First-principles data

rev-vdW-DF2 run on SiBrI(a) → SiI(a) + Br(a) on the Si-terminated (10-12) face of NbSi2 finished: TS Br···Si distance (bond cleavage) = 2.55 Å, magnitude of the TS imaginary frequency with the slab atoms held fixed = 28 cm^-1, net Bader charge of the adsorbate at the transition state = -0.39 e, ZPVE correction to the forward barrier height = -0.01 eV
rev-vdW-DF2 run on dissociation of SiBrI* into SiI* and Br* on Si-terminated hexagonal MoSi2(10-11) finished: TS Br···Si distance (bond cleavage) = 2.52 Å, magnitude of the TS imaginary frequency with the slab atoms held fixed = 14 cm^-1, net Bader charge of the adsorbate at the transition state = -0.37 e, ZPVE correction to the forward barrier height = -0.01 eV
rev-vdW-DF2 run on the reaction SiBrI* → SiI* + Br* on Si/Ti-terminated C54-TiSi2(131) (axes a < b < c) (remark: the barrier may be far too high, as the path may not begin at the reactant's lowest pose; the saddle is mainly another motion than the bond's breaking) finished: TS Br···Si distance (bond cleavage) = 2.33 Å, magnitude of the TS imaginary frequency with the slab atoms held fixed = 42 cm^-1, net Bader charge of the adsorbate at the transition state = -0.46 e, ZPVE correction to the forward barrier height = -0.01 eV